orthorhombic Ba₃LaBi₂ (Immm) | MACE-MPA-0 (machine-learned potential) (remark: without LO-TO splitting) | maximum zone-center phonon frequency (no LO-TO splitting): 84 cm^-1
orthorhombic Sr₂HfTiO₆ (Pmm2), +1.2% [001]/[010] shear strain | DFT (PBEsol) | strain-induced change in total energy: 0.452 meV/atom | shear stress τ: 0.943 GPa